DFT results

GeO6SbSc (space group P4_2nm, tetragonal) by r²SCAN => maximum longitudinal piezoelectric coefficient e33* 0.11 C/m2, maximum longitudinal piezoelectric coefficient d33* 0.5 pC/N, maximum shear piezoelectric response d_shear 1.1 pC/N, hydrostatic charge coefficient dh (absolute value) 0.2 pC/N, maximum longitudinal piezoelectric voltage coefficient 3.7 mV m/N, maximum piezoelectric coupling k² for the thickness mode 0.0 %